First-principles data

Pr5Co19B6 [P6/mmm]; r2SCAN; ΔH<sub>f</sub>: -0.1 eV/atom
rhombohedral Li<sub>6</sub>Mg [R-3, No. 148]; r2SCAN; r2SCAN resistivity of a square wire of width 8 nm at 300 K, including any spin-orbit correction: 27.2 μΩ cm; Drude scattering time τ at 300 K: 8.6 fs; electrical resistivity due to phonon scattering at 77 K in the Ziman approximation, using r2SCAN with any correction for spin-orbit interaction: 2.46 μΩ cm; Drude plasma frequency calculated with r2SCAN: 6.16 eV; d ln ρ<sub>e</sub>-ph/dT at T = 300 K (r2SCAN, SOC-corrected where applicable): 0.365 % per K; r2SCAN electrical resistivity anisotropy ratio (max/min, including any SOC correction): 1.11
tetragonal Ag<sub>2</sub>CdSiTe<sub>4</sub> [I-4, No. 82]; HSE06; calculated E<sub>g</sub> (direct): 1.48 eV
hexagonal aluminium carbide [P6<sub>3</sub>mc, No. 186]; HSE06; lattice contribution to the a-axis thermal conductivity at 300 K (HSE06 + BTE): 23.26 W m⁻¹ K⁻¹; lattice thermal conductivity κ<sub>b</sub> at 300 K from HSE06 BTE calculations: 23.26 W m⁻¹ K⁻¹; HSE06 lattice thermal conductivity κ<sub>lat</sub> in the c direction at 300 K from the phonon Boltzmann equation: 18.29 W m⁻¹ K⁻¹; phonon MFP at 50% of cumulative κ<sub>L</sub> at 300 K from the HSE06 Boltzmann transport equation: 40.4 nm; HSE06-BTE average κ<sub>lat</sub> at 300 K with no isotope scattering: 21.65 W m⁻¹ K⁻¹; four-phonon scattering rate normalized to the total rate for heat-carrying phonons at 300 K (BTE at the HSE06 level): 3.3 %
chalcopyrite copper gallium selenide, temperature: 300, bands: hse06, carriers: electrons, doping: 19; strained cells' stresses (r2SCAN); longitudinal elastic constant supplied to AMSET: 113 GPa
Ni₂TbSi₂ [I4/mmm], (105) face, no spin; r2SCAN; surface formation energy: 1.8 J/m^2
hexagonal Ba<sub>5</sub>O(AsO<sub>4</sub>)<sub>3</sub> [P6<sub>3</sub>/m, No. 176]; r2SCAN; net magnetization: 0.0 μB/atom
hexagonal HfVP [P-62m, No. 189]; r2SCAN; volume per atom: 15 Å³/atom
tetragonal Zr<sub>5</sub>Zn<sub>4</sub> [I4/mmm, No. 139]; r2SCAN; volume per atom: 19 Å³/atom
rhombohedral Fe<sub>6</sub>ZnInN<sub>2</sub> [R-3m, No. 166]; r2SCAN; mass per unit volume: 7.76 g/cm^3; energy relative to the most stable decomposition products: 65 meV atom⁻¹; cohesive energy per atom: 4.16 eV/atom; density of states at the Fermi level: 0.68 per eV per atom
orthorhombic dicalcium silicide; HSE06; calculated E<sub>g</sub> (direct): 0.71 eV; vs experiment: band gap = 0.9 eV (298 K)
rhombohedral ordered Hf<sub>0.8</sub>Ti<sub>0.2</sub>N [R-3m, No. 166]; r2SCAN; volume per atom: 11 Å³/atom
anticotunnite caesium selenide, wavelength: 230, thickness: 2000, diameter: 80, bias: 5, gap: HSE06, bands: semilocal; HSE06, with r2SCAN's spin-orbit correction; calculated photodiode band gap: 3.00 eV
CaLaCrTiO6 [Pc]; PBEsol, on the structure from r2SCAN+U, of the electrons alone, at long wavelengths; refractive index n (PBEsol): 2.698; birefringence Δn calculated with PBEsol: 0.043
tetragonal Nb<sub>4</sub>CrSi<sub>3</sub> [I4/mcm, No. 140]; r2SCAN; mass per unit volume: 6.89 g/cm^3; energy relative to the most stable decomposition products: 2 meV atom⁻¹; cohesive energy per atom: 6.04 eV/atom; density of states at the Fermi level: 0.40 per eV per atom
rhombohedral Ba<sub>2</sub>CuGa [R3m, No. 160], gap: HSE06, wavelength: 365, period: 100, width: 30, height: 150; Meep, on r2SCAN; ER of the wire-grid polarizer (WGP) at 365 nm: 10.2 dB; wire-grid polarizer transmittance at 365 nm: 58 %
monoclinic VCu [P2<sub>1</sub>/m, No. 11]; r2SCAN; mean imaginary relative permittivity ε″ due to interband transitions in the 800–2500 nm range: 39.4; mean absorption cross section per unit volume of a small sphere in water at wavelengths from 700 to 1350 nm: 4.03 μm² per μm³; mean absorption cross section per unit volume of a small sphere in water at wavelengths from 400 to 700 nm: 12.5 μm² per μm³
tetragonal LaAg<sub>2</sub>Sb<sub>2</sub> (111) [P4/nmm, No. 129]; r2SCAN+rVV10; vacuum work function: 3.9 eV
monoclinic SbAs<sub>2</sub>Se<sub>6</sub> [C2/c, No. 15]; phonons alone in r2SCAN, at 300 K; electron λ<sub>mfp</sub> (300 K, r2SCAN): 1.8 nm
orthorhombic BaMg<sub>2</sub>F<sub>6</sub> (301) [Pnma, No. 62]; r2SCAN (remark: perhaps lowered by a distortion); surface formation energy: 0.6 J/m^2
orthorhombic MgAg<sub>2</sub>Au<sub>3</sub> (010) [Cmmm, No. 65]; r2SCAN; vacuum work function: 4.4 eV
tetragonal CuBe<sub>2</sub>GaSe<sub>4</sub> (111) [I-42m, No. 121]; r2SCAN+rVV10 (remark: may be polar); surface formation energy: 0.8 J/m^2
Cu2Sb-type manganese aluminum germanide; r2SCAN+rVV10; spin polarisation P of the electric current: 42 %; RMS Fermi velocity v<sub>F</sub>,rms: 4.93 10⁵ m/s; minimum plasma frequency over all directions: 3.58 eV; ρ × λ: 19.6 10⁻¹⁶ Ω m²; resistivity × electron MFP, best axis: 18.7 10⁻¹⁶ Ω m²; resistivity–mean free path product along the least favorable axis: 20.2 10⁻¹⁶ Ω m²
monoclinic Ag<sub>2</sub>ZnSiO<sub>4</sub> [Pc, No. 7]; r2SCAN; mass per unit volume: 5.97 g/cm^3; energy relative to the most stable decomposition products: 15 meV atom⁻¹; cohesive energy per atom: 4.51 eV/atom
UAl [Pmma]; r2SCAN; bulk modulus K: 107 GPa
orthorhombic Gd<sub>3</sub>FeO<sub>6</sub> [Cmc2<sub>1</sub>, No. 36]; r2SCAN+rVV10, with HSE06's ε∞; highest zone-centre vibrational frequency including the LO shift: 677 cm⁻¹; total width of the hyperbolic bands: 270 cm⁻¹
La3Mg2TaO9 [P21/c]; HSE06; ΔH<sub>f</sub>: -3.3 eV/atom
monoclinic Na<sub>2</sub>VO<sub>3</sub> [C2/c, No. 15], temperature: 300; Boltzmann equation in r2SCAN; mean relative phonon linewidth at 300 K (r2SCAN): 3.2 %; relative coherence contribution to the lattice thermal conductivity at 300 K (BTE, r2SCAN): 18.78 %
tetragonal Cu<sub>2</sub>BeGeS<sub>4</sub> [I-4, No. 82]; r2SCANh; volume per atom: 17 Å³/atom
orthorhombic SrLa<sub>3</sub>Te<sub>4</sub> [Cmmm, No. 65]; r2SCAN+rVV10; bulk modulus K: 54 GPa
tetragonal BaNb<sub>4</sub>O<sub>6</sub> [P4/mmm, No. 123]; isotropic Eliashberg theory in r2SCAN; isotropic Eliashberg T<sub>c</sub> (r2SCAN, SOC-corrected where applicable): 0.0 K
tetragonal CdIn<sub>2</sub>SiAs<sub>4</sub> [I-42m, No. 121]; HSE06+D3; net magnetization: 0.0 μB/atom